Al4V2O11 (space group R32, #155)
functional: r²SCAN+D4
mass density: 3.52 g/cm^3

Na2PtO2 (space group Immm, #71)
functional: DFT-r2SCAN
mass density: 6.74 g/cm^3
energy relative to the most stable decomposition products: -30 meV atom⁻¹
cohesive energy: 3.95 eV per atom

T′-lanthanum cuprate
functional: r²SCAN+U
mass density: 6.67 g/cm^3
energy relative to the most stable decomposition products: -19 meV atom⁻¹
observed: La2CuO4 (Cmce): density 7.03 g/cm³ (single crystal, annealed in N2)

YZrSi2O3N3 (space group Cc, #9)
functional: DFT-r2SCAN
mass density: 4.63 g/cm^3
energy relative to the most stable decomposition products: 46 meV atom⁻¹
cohesive energy: 6.69 eV per atom

wurtzite magnesium oxide
functional: DFT-r2SCAN
mass density: 2.84 g/cm^3
energy relative to the most stable decomposition products: 114 meV atom⁻¹
cohesive energy: 5.13 eV per atom
observed: MgO (Fm-3m): cohesive energy 1000 kJ/mol, or 5.182 eV per atom (not a direct heat of vaporisation); MgO (magnesia, Fm-3m): density 3.58 g/cm³

YSbO4 (space group P2/c, #13)
functional: DFT-r2SCAN
mass density: 6.02 g/cm^3
energy relative to the most stable decomposition products: 26 meV atom⁻¹
cohesive energy: 5.61 eV per atom

Y4C3 (space group I-43d, #220)
functional: DFT-r2SCAN
mass density: 5.32 g/cm^3
energy relative to the most stable decomposition products: 53 meV atom⁻¹
cohesive energy: 6.01 eV per atom

Mn4FeGe3N8 (space group P-4)
functional: DFT-r2SCAN
mass density: 5.44 g/cm^3
energy relative to the most stable decomposition products: 37 meV atom⁻¹
cohesive energy: 4.58 eV per atom
D(E_F): 0.13 per eV per atom

Zr3TiN4 (space group Pm-3m, #221)
functional: DFT-r2SCAN
mass density: 6.80 g/cm^3
cohesive energy: 7.00 eV per atom
D(E_F): 0.371 per eV per atom

CrSi2-type WAl2 (space group P6222, #180)
functional: DFT-r2SCAN
mass density: 8.66 g/cm^3
cohesive energy: 5.07 eV per atom
D(E_F): 0.726 per eV per atom

Sn(NH3)IF (space group P1, #1)
functional: rev-vdW-DF2
mass density: 3.85 g/cm^3
energy relative to the most stable decomposition products: 11 meV atom⁻¹

CoTiTe (space group F-43m, #216)
functional: DFT (LDA)
mass density: 8.06 g/cm^3
energy relative to the most stable decomposition products: 90 meV atom⁻¹
D(E_F): 1.50 per eV per atom

Si2Te3 (space group R-3m)
functional: r²SCAN+D4
mass density: 5.55 g/cm^3
energy relative to the most stable decomposition products: 172 meV atom⁻¹
D(E_F): 0.47 per eV per atom
observed: Si2Te3 (hexagonal, P-31c): density 4.5 g/cm³

Cu8Al2Si (space group C2/m, #12)
functional: DFT-r2SCAN
mass density: 7.43 g/cm^3
energy relative to the most stable decomposition products: 32 meV atom⁻¹
cohesive energy: 4.05 eV per atom
D(E_F): 0.25 per eV per atom

MgZnSiO4 (space group Pnma, #62)
functional: DFT-r2SCAN
mass density: 4.13 g/cm^3
energy relative to the most stable decomposition products: 27 meV atom⁻¹
cohesive energy: 5.37 eV per atom

Bi4Au2O9 (space group P-421c, #114)
functional: DFT-r2SCAN
mass density: 9.85 g/cm^3
energy relative to the most stable decomposition products: 14 meV atom⁻¹
cohesive energy: 3.71 eV per atom

TlIn2Pb (space group P4/mmm)
functional: r²SCAN+rVV10
mass density: 9.55 g/cm^3
energy relative to the most stable decomposition products: 37 meV atom⁻¹
cohesive energy: 2.66 eV per atom
D(E_F): 0.47 per eV per atom

SnTaS2 (space group P63/mmc)
functional: r²SCAN+rVV10
mass density: 7.29 g/cm^3
energy relative to the most stable decomposition products: -19 meV atom⁻¹
cohesive energy: 5.46 eV per atom
D(E_F): 0.24 per eV per atom
observed: density 7.31 g/cm³ (density from cell, neutron powder diffraction)

Li2In3Si2Sb (space group Imm2)
functional: DFT-r2SCAN
mass density: 4.66 g/cm^3
energy relative to the most stable decomposition products: 67 meV atom⁻¹
cohesive energy: 2.98 eV per atom

WMoTe4 (space group Pmma, #51)
functional: DFT-r2SCAN
mass density: 8.09 g/cm^3
energy relative to the most stable decomposition products: 16 meV atom⁻¹
cohesive energy: 3.98 eV per atom

Cs2Ag2Cu2TaVTe8 (space group P1)
functional: r²SCAN+rVV10
mass density: 5.86 g/cm^3
energy relative to the most stable decomposition products: 27 meV atom⁻¹
cohesive energy: 3.62 eV per atom

TiTaC2 (space group P42/mmc)
functional: DFT-r2SCAN
mass density: 9.86 g/cm^3
energy relative to the most stable decomposition products: -2 meV atom⁻¹
cohesive energy: 7.87 eV per atom
D(E_F): 0.28 per eV per atom

ScPt3B (space group P4mm, #99)
functional: DFT-r2SCAN
mass density: 14.18 g/cm^3
cohesive energy: 6.35 eV per atom
D(E_F): 0.215 per eV per atom

CrZrV2O6 (space group Ibca, #73)
functional: DFT-r2SCAN
mass density: 5.13 g/cm^3
energy relative to the most stable decomposition products: 108 meV atom⁻¹
cohesive energy: 6.30 eV per atom

LiInSi2N4 (space group I-42m)
functional: DFT-r2SCAN
mass density: 4.55 g/cm^3
cohesive energy: 4.93 eV per atom

NaCdBS3 (space group Cc, #9)
functional: r²SCAN+rVV10
mass density: 3.31 g/cm^3
energy relative to the most stable decomposition products: 27 meV atom⁻¹
cohesive energy: 3.83 eV per atom

W-phase YMgZn2
functional: DFT-r2SCAN
mass density: 5.19 g/cm^3
energy relative to the most stable decomposition products: -23 meV atom⁻¹
cohesive energy: 2.56 eV per atom
D(E_F): 0.32 per eV per atom

K2ZnV2O7 (space group P-421m, #113)
functional: r²SCAN+U
mass density: 2.99 g/cm^3
energy relative to the most stable decomposition products: -18 meV atom⁻¹

Cu2BeSiS4 (space group P-42m)
functional: DFT-r2SCAN
mass density: 3.66 g/cm^3
cohesive energy: 4.21 eV per atom

SrDy2O4 (space group Pnma)
functional: DFT-r2SCAN
mass density: 7.76 g/cm^3
energy relative to the most stable decomposition products: -10 meV atom⁻¹

Na3Li2CaNbNiAs4 (space group P1)
functional: r²SCAN+rVV10
mass density: 4.00 g/cm^3
energy relative to the most stable decomposition products: 34 meV atom⁻¹
cohesive energy: 3.48 eV per atom

YAg3Se3 (space group R-3, #148)
functional: r²SCAN+rVV10
mass density: 6.62 g/cm^3
energy relative to the most stable decomposition products: 35 meV atom⁻¹
cohesive energy: 3.96 eV per atom